First-principles data

| Formula | Symmetry | System | Theory | Vacuum work function [eV] |
|---|---|---|---|---|
| Pd2NiTe2 | Ibam | (010) surface, 11.3 Å film | hybrid DFT (HSE06) | 4.7 |
| Ni3Pt2Co2 | No. 12 | (100) surface plane, slab thickness = 8.0 Å | hybrid DFT (HSE06) | 4.3 |
| ScAu | Pm-3m | (110) surface, 4.7 Å film | DFT (r2SCAN) | 3.7 |
| Rh5ScMg4 | No. 123 | (110) surface plane, slab thickness = 8.8 Å | DFT (LDA) | 4.1 |